First-principles data

* gaseous SeH(OSiMe3), name: hydrido(trimethylsiloxo)selenium: ωB97M-V without VV10//ωB97X-D3(BJ) (remark: not checked against measurements) average static electronic dipole polarizability 14.0 Å³
* gaseous SbMe2(NEtMe), name: (ethylmethylamido)dimethylantimony: ωB97M-V without VV10//ωB97X-D3(BJ) (remark: not checked against measurements) average static electronic dipole polarizability 17.3 Å³
* gaseous PMe2(tBu), name: (tert-butyl)dimethylphosphine: ωB97M-V without VV10//ωB97X-D3(BJ) (remark: not checked against measurements) average static electronic dipole polarizability 15.5 Å³
* gaseous Co(C2Me2)(CO)2(NO), name: (2-butyne)dicarbonyl(nitrosyl)cobalt: ωB97M-V without VV10//ωB97X-D3(BJ) (remark: not checked against measurements; spin-contaminated) average static electronic dipole polarizability 18.6 Å³
* gaseous CrO2(OiPr)2, name: diisopropoxodioxochromium: ωB97M-V without VV10//ωB97X-D3(BJ) (remark: not checked against measurements) average static electronic dipole polarizability 18.8 Å³
* gaseous Cr(CO)4(CNMe), name: tetracarbonyl(methyl isocyanide)chromium: ωB97M-V without VV10//ωB97X-D3(BJ) (remark: not checked against measurements) average static electronic dipole polarizability 20.4 Å³
* gaseous Zr(SiMe3)(OMe)3, name: trimethoxo(trimethylsilyl)zirconium: ωB97M-V without VV10//ωB97X-D3(BJ) (remark: not checked against measurements) average static electronic dipole polarizability 25.3 Å³
* gaseous TeCl(NiPr2), name: chloro(diisopropylamido)tellurium: ωB97M-V without VV10//ωB97X-D3(BJ) (remark: not checked against measurements) average static electronic dipole polarizability 20.3 Å³